Simulation summary

Task: estimate the r2SCAN+rVV10 result for an M-phase (P21/c) ZrO2 (011) film with 8 layers of metal ions and vacuum on both sides (1 H2O(ads) per side per cell, cell area 38 Å²) (remark: not checked against measurements).
Answer: cation layer 1 effective coordination number (layers numbered from the surface, mean of top and bottom) 5.8, cation layer 2 effective coordination number (layers numbered from the surface, mean of top and bottom) 6.6, cation layer 3 effective coordination number (layers numbered from the surface, mean of top and bottom) 6.8 and cation layer 4 effective coordination number (layers numbered from the surface, mean of top and bottom) 6.7

Task: estimate the r2SCAN-D4//PBE0-D3(BJ) result for the gas-phase reaction Ga(tBu)Cl2 → GaHCl2 + Me2C=CH2 (remark: not checked against measurements).
Answer: ΔH(298 K) of reaction 102.0 kJ mol⁻¹

Q: What does HSE06 (relaxed in HSE06) + transition-state theory with r2SCAN prefactors give for oxygen vacancy in amorphous indium–gallium–zinc oxide (In:Ga:Zn atomic ratio 2:1:2) (realization no. 6 of the 161-atom cell) (remark: a learned potential made the glass; not checked against measurements; the highest saddle's energy is only estimated; corrected for the glass's own relaxation)?
A: The log10 D (cm²/s) at 300 °C, EF at the CBM, with trapping in charge state 0 is -16.1 and the log10 D (cm²/s) at 400 °C, EF at the CBM, with trapping in charge state 0 is -14.0.

Q: What does HSE06 ΔSCF on r2SCAN geometries give for the N_i–N_i center in aluminium nitride (charge 0, atom: N with 2 N at 1.26 to 1.39 Å and 2 Al at 1.81 to 2.28 Å, part of the defect) (remark: such values missed their lab check)?
A: The EB(N 1s) − EB(N 1s, perfect crystal) is 3.78 eV.

Task: estimate the ωB97M-V//ωB97X-D3(BJ) result for gaseous SiH3 (name: silyl radical).
Answer: Si 3p character of the orbital vacated on vertical ionization 81 %, Si 3s character of the orbital vacated on vertical ionization 9 %, H 1s character of the orbital vacated on vertical ionization 7 % and root-mean-square orbital radius r_rms of the electron removed by vertical ionization 1.5 angstrom

Task: estimate the r2SCAN-D4//ωB97X-D3(BJ) result for gaseous LuF (name: lutetium monofluoride) (remark: not checked against measurements).
Answer: IE_v 6.95 eV and adiabatic IP 6.90 eV

Q: What does r2SCAN give for Ge_Al in rhombohedral perovskite lanthanum aluminium oxide (net charge +1 e) (remark: such values missed their lab check, which had only other elements)?
A: The La 3d binding-energy shift from the defect-free crystal in the initial-state approximation (average of 8 atoms 3.3 Å from the defect center) is 0.13 eV and the Al 2p binding-energy shift from the defect-free crystal in the initial-state approximation (average of 3 atoms 3.8 Å from the defect center) is 0.20 eV.

Q: What does r2SCAN ΔSCF give for a hydroxyl's O at interstitial H (charge -1; with two electrons trapped on metals) in a-InGaZnO (In:Ga:Zn = 3:1:2) (remark: a learned potential made the glass; without the cell's charged background, about 0.2 eV higher per unit of positive charge; most sites may ionize in a larger cell; some sites aren't minima in HSE06; some sites include a lasting rearrangement of the glass; most sites are probably less stable than at charge +1)?
A: The mean O 1s core-level binding-energy shift over 20 sites (relative to the O mean in the defect-free film) is 1.30 eV, the O 1s chemical shift with respect to the average O 1s binding energy in the defect-free film, lowest of 20 sites is 0.42 eV, the O 1s core-level binding energy shift relative to the O average in the defect-free film (maximum over 20 sites) is 2.40 eV, the ΔBE(O 1s) vs. the defect-free film's O mean, avg. of the 6 sites bonded to 2 In + 1 Zn is 1.52 eV and the ΔBE(O 1s) vs. the defect-free film's O mean, avg. of the 3 sites bonded to 1 In + 1 Ga is 1.43 eV.

Task: estimate the detailed balance with unit sticking on r2SCAN+rVV10//rev-vdW-DF2 result for adsorbed CH3 on Al/Rh-terminated RhAl(110) (remark: the same calculation in rev-vdW-DF2 missed its lab check on binding energies).
Answer: log10 k_des (s⁻¹) at 200 °C -3.0, log10 k_des (s⁻¹) at 300 °C 0.4 and log10 k_des (s⁻¹) at 400 °C 2.7

Task: estimate the transition-state theory on HSE06-D3(BJ)//r2SCAN+rVV10 result for the reaction O-H* + SiH3(NSi2H6) → O-SiH2(NSi2H6)* + H2 (first ligand exchange) on α-cristobalite SiO2(101) with a single-silanol density of 4.9 nm⁻² (slab area 1.63 nm² per cell) (remark: r2SCAN+rVV10 missed its lab check on barriers).
Answer: log10(k/s⁻¹) from the adsorbed state at 300 °C -0.9 and log10(k/s⁻¹) from the adsorbed state at 400 °C 0.8

Task: estimate the r2SCAN result for an O atom (bonded to 2 In and 2 Ga; 2.97 Å from the defect) at an O vacancy holding one H (charge +1; as H on metal; the missing O was bonded to 1 In and 3 Ga; nearest metals Ga at 2.1 Å, Ga at 2.1 Å, In at 2.2 Å, Ga at 2.4 Å and Ga at 3.2 Å) in amorphous In-Ga-O with In:Ga = 1:2 (remark: such values missed their lab check; a learned potential made the glass).
Answer: ¹⁷O C_Q 3.77 MHz and electric-field-gradient (EFG) asymmetry η 0.54

Task: estimate the HSE06 result for B on Si's site next to P on Si's site in beta-Si3N4 in P63/m (charge +1, spin 1/2, about C1 symmetry, nucleus: Si with 4 N at 1.72 to 1.77 Å, 3.25 Å from the atom with the most spin).
Answer: net spin within the atom's Voronoi cell -0.001 electrons, Ns↑ − Ns↓ in the atom's PAW sphere -0.001 electrons, p-projected spin magnetization within the atom's PAW sphere -0.001 electrons and d-orbital spin population in the atom's PAW sphere 0.001 electrons